[DFT-r2SCAN] Ni2HfSi [Pnma]: shear modulus = 86 GPa, Young's modulus = 224 GPa
[DFT-r2SCAN] KDyO2 [R-3m]: shear modulus = 56 GPa, Young's modulus = 139 GPa
[r2SCAN+U] Cu2CoTeO6 [I212121]: shear modulus = 63 GPa, Young's modulus = 167 GPa
[DFT-r2SCAN] 1T-TaS2: shear modulus = 25 GPa, Young's modulus = 61 GPa
[r2SCAN+rVV10] BaGa2Se2S2 [Cccm]: shear modulus = 19 GPa, Young's modulus = 47 GPa
[r2SCAN+rVV10] ScZr2Bi [Cmcm]: shear modulus = 38 GPa, Young's modulus = 99 GPa
[DFT-r2SCAN] Mn3Al2Ge [Cmmm]: shear modulus = 78 GPa, Young's modulus = 187 GPa
[r2SCAN+U+rVV10] BiNiO4 [I41md]: shear modulus = 49 GPa, Young's modulus = 132 GPa
[r2SCAN+rVV10] BaCu [P63/mmc]: shear modulus = 8 GPa, Young's modulus = 20 GPa
[DFT-r2SCAN] SrIr2Al5 [Immm]: shear modulus = 45 GPa, Young's modulus = 109 GPa
[r2SCAN+rVV10] YInSe3 [Pnma]: shear modulus = 29 GPa, Young's modulus = 74 GPa
[r2SCAN+rVV10] Ti3Sn5S12 [Pm]: shear modulus = 21 GPa, Young's modulus = 53 GPa
[DFT-PBEsol] UCo2 [Fd-3m]: shear modulus = 81 GPa, Young's modulus = 218 GPa
[DFT-r2SCAN] Y2InSe [P63/mmc]: shear modulus = 34 GPa, Young's modulus = 87 GPa
[r2SCAN+rVV10] AgInSnS4 [Imma]: shear modulus = 23 GPa, Young's modulus = 64 GPa
[DFT-r2SCAN] Cu3Sn4 [C2/m]: shear modulus = 29 GPa, Young's modulus = 78 GPa